DFT results

When O_N in GeSi2N4 (No. 122) (1 in 16) is calculated with DFT (PBE), the net spin moment of the cell is 0.999 μB and the largest spin moment on one atom is 0.330 μB.
We ran DFT (PBE) on neutral V_F (2-fold site) in layered perovskite K2NiF4 (28-atom cell) (remark: doubtful: the moment doesn't fit the electron count, so bands are partly filled on this k-mesh) and found that its net spin moment of the cell is 0.788 μB and its largest spin moment on one atom is 1.596 μB.